First-principles data

At the DFT-r2SCAN level, orthorhombic SiGeO<sub>4</sub> (Cmmm, no. 65) (remark: doubtful: two programs disagree under PBEsol) shows a ν<sub>H</sub> of 0.234 and an aggregate compressional wave velocity V<sub>P</sub> of 9.920 km s⁻¹.
According to TASK, Ag2MgSiO4 (I-4) (at 8 GPa) (remark: doubtful) has a reciprocal of the direction-averaged inverse hole effective mass of 2.500 mₑ.